AlP₂Sc (P3m1) by r2SCAN+rVV10 => volume 20 Å³/atom